{"compound": "amorphous oxide of Ga and Zn in the atomic ratio 2:1", "system": "O atom (bonded to 3 Ga and 1 Zn; to 2 Ga and 1 Zn without the defect; 3.95 Å from the defect) at an O vacancy (charge +2; the missing O was bonded to 2 Ga and 1 Zn; nearest metals Ga at 2.0 Å, Ga at 2.3 Å, Zn at 2.5 Å, Ga at 3.1 Å and Ga at 3.4 Å)", "method": "LAK on r2SCAN geometries", "remark": "such values missed their lab check; a learned potential made the glass; includes a lasting rearrangement of the glass; the sign means little, as η is near 1", "electric quadrupole coupling constant C_Q of the O-17 nucleus [MHz]": -3.09}
{"compound": "gas-phase DEA channel MoF₅(NiPr₂) + e⁻ → MoF₅⁻ + NiPr₂", "method": "PBE0-D3(BJ)//ωB97X-D3(BJ)", "remark": "not checked against measurements", "minimum energy thermochemically required for the reaction at 0 K [eV]": -1.28}
{"compound": "4H-SiC(0001) with a monolayer of H (one on each outermost Si atom)", "system": "etch step (*C)3Si• + CCl4(g) → (*C)3SiCl + CCl3(g) (the dangling bond taking Cl from CCl4), 0.98 nm² cell", "method": "r2SCAN+rVV10", "remark": "on the hexagonally stacked one of this polytype's two terraces", "ZPVE term in ΔEr (sep. reactants → sep. products) [eV]": 0.00}
{"compound": "cubic Y2O3", "space_group": "Ia-3", "system": "Al on Y's site next to Ge on Y's site, charge +1, on the Y site with 6 O at 2.28 Å and the Y site with 6 O at 2.25 to 2.33 Å, atom: Al with 5 O at 1.84 to 2.05 Å, part of the defect", "method": "r2SCAN meta-GGA", "net Bader charge on Al in the ground state [e]": 2.50}
{"compound": "rearranged form of fluorinated β-Ga2O3(010), with terminal F and bridging F", "system": "recoil ejection of O from the surface, kick along the outward normal to the O atom, which has 3 O-Ga bonds to the surface and lies 1.75 Å below the highest atom, 1.37 nm² cell at 0 K, one trajectory after a recoil of 9.664 eV", "method": "r2SCAN molecular dynamics", "restoring force on the oxygen atom at t = 74.83 fs [eV/Å]": 0.24, "restoring force on the oxygen atom at t = 95.83 fs [eV/Å]": 0.04}
{"compound": "gaseous SiCl2(NCO)", "system": "name: dichloro(isocyanato)silicon", "method": "binary-encounter-Bethe (BEB) theory on G0W0 levels//ωB97X-D3(BJ)", "remark": "not checked against measurements", "electron energy at which the ionization cross section peaks [eV]": 75}
{"compound": "aqueous cleavage of the Ti-N bond of Ti(OOH)(OH)2-NHTi(OH)3 (a cluster model of titanium nitride in peroxide) by acid hydrolysis with H3O⁺", "system": "3 further explicit waters, etchant at 1 mol/L, hydrolysis", "method": "ωB97M-V/SMD//B3LYP-D4", "remark": "this method missed its lab check; the metal has fewer neighbors than in many solids, so may react far more easily than its film; the metal may hold too few waters; ωB97M-V's barriers on metals are below measured ones; forms with a further bridge, which can be much lower, were left out", "in vacuo electronic energy contribution to the free energy of activation at 25 °C [kJ/mol]": 74.8, "continuum solvation term of the activation Gibbs energy ΔG‡ at 25 °C [kJ/mol]": -43.4, "zero-point component ΔE_ZPE of the Gibbs activation energy at 25 °C [kJ/mol]": -7.9, "thermal enthalpy correction to ΔG‡ (excluding ZPE) at 25 °C [kJ/mol]": -0.1, "entropic contribution (−TΔS‡) to the Gibbs free energy of activation at 25 °C [kJ/mol]": 0.0}
{"compound": "polar orthorhombic (Pca21) ZrO2 with In on 6.25% of the cation sites and compensating vacancies on 1.56% of the O sites", "system": "(001) film at 0% biaxial strain, one quasi-random Zr30In2O63 cell, uniform polarization reversal with the polar and spacer layers swapping roles", "method": "r2SCAN meta-GGA", "remark": "not checked against measurements", "polarization reversal barrier [meV per formula unit]": 35.5, "relative energy of the reversed state (initial state = 0, dopants not redistributed) [meV per formula unit]": 9.3, "switched charge density along c divided by two (Ps) [μC/cm²]": 47.8}
{"compound": "the aqueous reaction SiHF2(SiH3) + S(O)2(OH)(OOH) → SiHF2(OSiH3) + H2SO4", "system": "undissociated molecules at 1 mol/L in pure water, no explicit solvent", "method": "ωB97M-V/SMD//B3LYP-D4", "remark": "checked against only a few measurements", "reaction free energy at 25 °C [kJ/mol]": -574.3, "electronic energy of reaction [kJ/mol]": -579.2}
{"compound": "amorphous oxide of Ga and Zn in the atomic ratio 1:5", "system": "H on metal at an O vacancy holding one H (charge +1)", "method": "HSE06 on r2SCAN geometries", "remark": "such values missed their lab check, which had only other elements; a learned potential made the glass; some sites include a lasting rearrangement of the glass", "mean magnitude of the ²H quadrupolar coupling constant C_Q over 22 sites [MHz]": 0.063, "magnitude of the ²H NQCC C_Q, lowest of 22 sites [MHz]": 0.038, "²H C_Q magnitude (max. of 22 sites) [MHz]": 0.095, "1σ dispersion in the magnitude of C_Q (e²qQ/h) for ²H over 22 sites [MHz]": 0.016, "²H NQCC magnitude abs(C_Q), averaged over the 8 sites where it is bonded to 1 Ga and 1 Zn [MHz]": 0.075, "²H quadrupole coupling constant magnitude C_Q averaged over the 8 sites where the ²H bonds to 2 Zn [MHz]": 0.061}
{"compound": "amorphous oxide of In and Ga in the atomic ratio 2:1", "system": "In atom (bonded to 5 O; 2.63 Å from the defect) at an O vacancy holding two H (charge +2; as one H on metal and a hydroxyl; the missing O was bonded to 2 In and 1 Ga; nearest metals Ga at 1.9 Å, In at 2.2 Å, In at 2.2 Å, In at 3.4 Å and In at 3.7 Å)", "method": "HSE06 on r2SCAN geometries", "remark": "such values missed their lab check, which had only other elements; a learned potential made the glass", "quadrupole coupling constant C_Q of ¹¹⁵In [MHz]": 295}
{"compound": "zinc-blende GaP", "space_group": "F-43m", "system": "Hg on Ga's site, charge 0, spin 1/2, about Cs symmetry, nucleus: P with 3 Ga at 2.33 to 2.34 Å and 1 Hg at 2.54 Å, with the most spin", "method": "PBEsol on HSE06 geometries", "remark": "probably depends on the cell's size; sensitive to the k-mesh; the isotropic part lacks core polarization; in a test radical the isotropic part was over 25% off the all-electron value", "isotropic ³¹P hyperfine coupling constant [MHz]": 40.0, "³¹P anisotropic hyperfine coupling constant b (A∥ = a + 2b) [MHz]": 43.8}